| formula | space group | case | theory | remark | result |
|---|---|---|---|---|---|
| trimolybdenum silicide | Pm-3n | fluorine interstitial migration, p(F₂) = 1 bar, dilute-solution approximation, compound formation neglected | PBEsol + harmonic transition-state theory on rescaled r²SCAN geometries and vibrations | not checked against measurements | common logarithm of the permeability coefficient in atoms per metre per second at 100 °C -14.5; common logarithm of the permeability coefficient in atoms per metre per second at 400 °C 0.0; common logarithm of the permeability coefficient in atoms per metre per second at 800 °C 6.7 |
| CoAl | Pm-3m | Cl migration by the interstitial mechanism | RPBE + harmonic transition-state theory on rescaled r²SCAN geometries and vibrations | not checked against measurements; run without spin, though r2SCAN would give the crystal moments; the small cell strains the interstitial, raising its energy; the small cell strains the saddle, raising its energy; most of the impurity would be trapped at vacancies, so a measured diffusivity would be lower | common logarithm of the diffusion constant in m² s⁻¹ at 100 °C -10.6; common logarithm of the diffusion constant in m² s⁻¹ at 400 °C -9.0; common logarithm of the diffusion constant in m² s⁻¹ at 800 °C -8.3; activation energy for diffusion from the Arrhenius slope at 400 °C 0.26 eV; log10 D0 (D0 in m²/s, T = 400 °C) -7.0 |
| gaseous MoO2(OH)2⁻ | - | doublet, anion of: dihydroxodioxomolybdenum | ωB97X-D3(BJ) | - | lowest Hirshfeld spin population among the hydroxide ligands 0.05; highest Hirshfeld spin population of any OH ligand 0.06 |
| amorphous SiO2 with one OH group to six Si (modelled as Si36O75H6) | - | reaction Si-O + H2 → Si-H + H-O of one molecule with one Si-O bond, at one 1.63 Å bond picked for a low product, with the attacked Si bonded to 4 O, and the leaving O to 2 Si at an angle of 125° to the bond | r²SCAN+rVV10 | barely checked against measurements; the glass is a bond-switching model; probably about 0.2 eV too low, to judge by coupled cluster on molecules | energy of the activated complex relative to the free gas and the bare glass 2.51 eV; Ea (from the molecule's lowest state next to the bond) 2.33 eV |